Computed values

crystal & case & functional & remark & 1σ scatter in ΔEB(Ga 2p) over 5 sites where the atom is Ga [eV] \\
\hline
amorphous InGaZnO4 of low density (4.75 g/cm³) & metal with a share of the trapped electrons at interstitial H (charge -1; with two electrons trapped on metals) & HSE06 ΔSCF on r2SCAN geometries & not checked against measurements; a learned potential made the glass; some sites may ionize in a larger cell; most sites include a lasting rearrangement of the glass; most sites are probably less stable than at charge +1 & 0.27 \\